Calculated properties

Task: estimate the r²SCAN+rVV10 result for a shorted capacitor of polar (Pca21) Hf0.5Zr0.5O2 (001) between Ni(001) electrodes (8 cation planes thick, ordered alloy, fcc Ni strained to fit the film, abrupt single-domain model, polarization counted from cubic fluorite) (remark: this method missed its lab check; includes any change in the interface's bonding).
Answer: Φn(P away from electrode) − Φn(P toward electrode) -0.44 eV and effective screening length λ_eff -0.033 Å

Task: estimate the r²SCAN+rVV10 result for a metal-ferroelectric-metal stack of (111)-oriented Pca2_1 Hf0.5Zr0.5O2 and Pt(111) electrodes at zero bias (6 cation planes thick, ordered alloy, fcc Pt strained to fit the film, abrupt single-domain model, polarization counted from cubic fluorite, with Al in place of all the outermost cations and 1/2 O removed for each outermost cation at its top interface, at the bottom electrode) (remark: this method missed its lab check; an electrode reconstructed; includes any change in the interface's bonding).
Answer: Φn(P away from electrode) − Φn(P toward electrode) 0.11 eV and effective screening length λ_eff 0.015 Å

Task: estimate the RPBE on r²SCAN+rVV10 geometries result for a polar Pca2_1 HfO2(001) slab between the (110) faces of two molybdenum electrodes shorted together (8 cation planes thick, bcc Mo strained to fit the film, abrupt single-domain model, polarization counted from cubic fluorite, with 1/2 O removed and 1/2 N added for each outermost cation at its top interface, at the bottom electrode) (remark: the same calculation in r2SCAN+rVV10 missed its lab check; includes any change in the interface's bonding).
Answer: Φn(P away from electrode) − Φn(P toward electrode) -0.53 eV

Task: estimate the LDA on r²SCAN+rVV10 geometries result for a shorted capacitor of tetragonal (P4mm) PbZr0.5Ti0.5O3 (001) between O-ended IrO2(101) electrodes (11 cation planes thick, ending in PbO, ordered alloy, rutile IrO2 strained to fit the film, single domain) (remark: the same calculation in r2SCAN+rVV10 missed its lab check; the electrode is strained by up to 5.9%; an interface reacted; includes any change in the interface's bonding).
Answer: Φn(P away from electrode) − Φn(P toward electrode) 0.42 eV

Q: What does LDA on r²SCAN+rVV10 geometries give for a short-circuited metal-insulator-metal stack (metal: W(110), insulator: wurtzite Al0.67Sc0.33N(0001)) (8 cation planes thick, ordered alloy with zigzag chains of the rarer cation, bcc W strained to fit the film, abrupt single-domain model, with 1/3 N added for each outermost cation at its top interface, at the top electrode) (remark: the same calculation in r2SCAN+rVV10 missed its lab check; includes any change in the interface's bonding)?
A: The Φn(P away from electrode) − Φn(P toward electrode) is -0.33 eV.

Q: What does PBEsol on r²SCAN+rVV10 geometries give for a shorted capacitor of wurtzite Al0.67Sc0.33N (0001) between Mo(110) electrodes (8 cation planes thick, ordered alloy with zigzag chains of the rarer cation, bcc Mo strained to fit the film, abrupt single-domain model, with Ta in place of the metal of the electrode's first plane at its top interface, at the top electrode) (remark: the same calculation in r2SCAN+rVV10 missed its lab check; includes any change in the interface's bonding)?
A: The Φn(P away from electrode) − Φn(P toward electrode) is -0.62 eV.

Task: estimate the RPBE on r²SCAN+rVV10 geometries result for (0001)-oriented wurtzite Al0.86B0.14N between short-circuited silicon-terminated CoSi2(111) electrodes (8 cation planes, ordered alloy with zigzag chains of the minority cation, fluorite-type CoSi2 strained to the film, abrupt single-domain model) (remark: the same calculation in r2SCAN+rVV10 missed its lab check; the electrode is strained by up to 7.1%; an electrode reconstructed; includes any change in the interface's bonding).
Answer: Φn(P away from electrode) − Φn(P toward electrode) -0.27 eV

Task: estimate the LDA on r²SCAN+rVV10 geometries result for a (001)-oriented polar orthorhombic Hf0.5Zr0.5O2 film (space group Pca2_1) between two short-circuited RuAl(110) electrodes (8 cation planes thick, ordered alloy, CsCl-type RuAl strained to fit the film, abrupt single-domain model, polarization counted from cubic fluorite, with 1 O removed for each outermost cation at its top interface, at the bottom electrode) (remark: the same calculation in r2SCAN+rVV10 missed its lab check; a band edge may be pinned at the Fermi level; includes any change in the interface's bonding).
Answer: Φn(P away from electrode) − Φn(P toward electrode) -0.32 eV